Calculated properties

compound, symmetry, theory, result, experiment
monoclinic Ta2VSe2S4, Cm, r2SCAN+rVV10, density 6.39 g/cm³; energy above competing phases 30 meV/atom; cohesive energy 5.46 eV/atom, -
HfMoN2, P63/mmc, r2SCAN meta-GGA, density 11.54 g/cm³; energy above competing phases 394 meV/atom; cohesive energy 6.30 eV/atom; states at Fermi level 0.72 per eV per atom, -
cubic Ac2CdTl, Fm-3m, r2SCAN meta-GGA, density 9.27 g/cm³; energy above competing phases 15 meV/atom; cohesive energy 2.97 eV/atom; states at Fermi level 0.61 per eV per atom, -
monoclinic Ti8C4N3, C2/m, r2SCAN meta-GGA, density 5.01 g/cm³; energy above competing phases 30 meV/atom; cohesive energy 6.87 eV/atom; states at Fermi level 0.29 per eV per atom, -
hexagonal CoRu7, P-6m2, r2SCAN meta-GGA, density 12.07 g/cm³; energy above competing phases 77 meV/atom; cohesive energy 6.02 eV/atom; states at Fermi level 0.98 per eV per atom, -
hexagonal Sc5Pb3, P63/mcm, r2SCAN+rVV10, density 7.33 g/cm³; energy above competing phases -73 meV/atom; cohesive energy 4.41 eV/atom; states at Fermi level 0.62 per eV per atom, -
tetragonal CuInSiTe4, I-4, r2SCAN+rVV10, density 5.49 g/cm³; energy above competing phases 19 meV/atom; cohesive energy 3.29 eV/atom, -
monoclinic Mg2Cd2Te3Se, C2, r2SCAN+rVV10, density 4.75 g/cm³; energy above competing phases 42 meV/atom; cohesive energy 2.91 eV/atom, -
orthorhombic W3B2, Cmmm, DFT (PBEsol), density 16.74 g/cm³; energy above competing phases 24 meV/atom; states at Fermi level 0.40 per eV per atom, -
Bi12GeO20, I23, r2SCAN meta-GGA, density 9.10 g/cm³; energy above competing phases -19 meV/atom; cohesive energy 4.03 eV/atom, density = 9.22 g/cm³
rhombohedral BaLa2Ru, R-3m, r2SCAN meta-GGA, density 5.38 g/cm³; energy above competing phases 85 meV/atom; cohesive energy 4.20 eV/atom; states at Fermi level 0.56 per eV per atom, -
Rb2CaH4, I4/mmm, r2SCAN meta-GGA, density 2.41 g/cm³; energy above competing phases 3 meV/atom; cohesive energy 2.28 eV/atom, -
monoclinic Zn2Sn2BiP3, C2, r2SCAN+rVV10, density 5.60 g/cm³; energy above competing phases 71 meV/atom; cohesive energy 3.06 eV/atom, -
monoclinic Ca23CrSn4O32, P2/m, r2SCANh, density 3.82 g/cm³; energy above competing phases 44 meV/atom, -
YFe5B2, P4/mmm, r2SCAN meta-GGA, density 6.42 g/cm³; energy above competing phases 371 meV/atom; cohesive energy 4.85 eV/atom; states at Fermi level 0.36 per eV per atom, -
rhombohedral ScInTe2, R-3m, r2SCAN+rVV10, density 5.72 g/cm³; energy above competing phases 21 meV/atom; cohesive energy 3.96 eV/atom; states at Fermi level 0.13 per eV per atom, -
hexagonal La3RuTl, P63/m, r2SCAN meta-GGA, density 7.90 g/cm³; energy above competing phases -46 meV/atom; cohesive energy 4.50 eV/atom; states at Fermi level 0.37 per eV per atom, -
triclinic Bi8MnSb3S16Br4, P-1, r2SCAN+rVV10, density 6.27 g/cm³; energy above competing phases 34 meV/atom; cohesive energy 3.23 eV/atom; states at Fermi level 0.21 per eV per atom, -
trigonal Mn2TiS6, P-3m1, r2SCAN+rVV10, density 3.47 g/cm³; energy above competing phases 1 meV/atom; cohesive energy 4.40 eV/atom, -
hexagonal Pd6BeSb2, P-62m, r2SCAN meta-GGA, density 10.47 g/cm³; energy above competing phases 7 meV/atom; cohesive energy 4.19 eV/atom; states at Fermi level 0.26 per eV per atom, -
Hg11Cd12FeO24, C2/m, r2SCAN meta-GGA, density 8.82 g/cm³; energy above competing phases 47 meV/atom; cohesive energy 2.76 eV/atom, -
MgCd2Se2S, Imm2, r2SCAN+rVV10, density 4.62 g/cm³; energy above competing phases 48 meV/atom; cohesive energy 3.16 eV/atom, -
tetragonal CaScBi, P4/nmm, r2SCAN meta-GGA, density 5.66 g/cm³; energy above competing phases 39 meV/atom; cohesive energy 3.58 eV/atom; states at Fermi level 0.70 per eV per atom, -
Sr7SnW16O48, Cm, r2SCAN+U, density 7.13 g/cm³; energy above competing phases 85 meV/atom, -